First-principles data

compound & space group & system & method & remark & result & experiment \\
\hline
monoclinic AuGaTe2 & Cm & - & GGA-PBEsol & - & average DOS within approximately ±0.4 eV of the Fermi level 0.272 states/eV per atom & - \\
ZrTi2N3 & P-3m1 & Mo substituting for Zr, 1 in 4 & PW91 & doubtful: it includes the strain energy of another functional's geometry & ΔE_sub 2.77 eV & - \\
rhombohedral WSSe & R3m & atomically thin sheet, 5L & PBEsol+D3(BJ)-ATM & - & cleavage energy E_cl 0.86 J/m^2 & - \\
trigonal SrZn2Sb2 & P-3m1 & V_Sr^{0}, cell size N_atoms = 30 & GGA-PBEsol & - & average outward relaxation of the first-neighbor shell around the defect -0.108 Å; displacement d_max of the most displaced host atom 0.110 Å & - \\
rhombohedral BaHgO2 (11-20) & R-3m & t_film = 8.4 Å & PBEsol+D3(BJ) & - & electron affinity (EA) 1.35 eV & - \\
WAlN2 & P3m1 & - & SevenNet-0 (machine-learned potential) & - & elastic stiffness c44 22.92 GPa; Voigt-Reuss-Hill Poisson ratio ν_VRH 0.392; v_L (polycrystal) 5.269 km s⁻¹; polycrystalline transverse sound velocity 2.219 km s⁻¹; Θ_D (elastic) 329.6 K & - \\
L12 MnNi3 & Pm-3m & - & GGA-PBE & - & average DOS within approximately ±0.4 eV of the Fermi level 1.025 states/eV per atom; spin polarization near E_F 3.55 %; maximum local spin moment 3.256 μB & ordered moment = 3.2 μB (for Mn, ordered alloy) \\
Heusler Ni2MnSn (110) & - & t_film = 4.2 Å & GGA-PBEsol & - & work function Φ 4.47 eV & - \\
monoclinic Ti3TaNi2Al6 & P2/m & - & GGA-PBE & - & calculated energy gap 0.00 eV & - \\
trigonal WMoSSe3 & P3m1 & Mo_S^{0}, cell size N_atoms = 24 & rev-vdW-DF2 & - & calculated energy gap between occupied and unoccupied states 0.000 eV & - \\
orthorhombic Fe4Co6MnNi5 & Fmmm & - & GGA-PBE & - & ΔE_f -0.01 eV/atom & - \\
R8 germanium & - & As_Ge (site 2 of 2), 1 in every 32 substituted & GFN1-xTB (tight binding) & - & average DOS within approximately ±0.4 eV of the Fermi level 0.194 states/eV per atom & - \\
monoclinic ordered ZrSi0.5Ge0.5 & P2_1/m & - & PET-OMAD-S (machine-learned potential) & - & ΔE_f -0.97 eV/atom & - \\
cubic LiPd2Sn & Fm-3m & V_Pd^{0}, 32-site supercell, all Δμ = 0 relative to the elemental phases & GGA-PBE & - & E_form 0.89 eV & - \\
trigonal KLiNb2Se4 (11-20) & P-3m1 & t_film = 7.0 Å & GGA-PBEsol & - & surface energy γ 1.11 J/m^2 & - \\
trigonal TiSiC2 & P3m1 & - & HSEsol & - & calculated direct gap E_g,dir 1.695 eV & - \\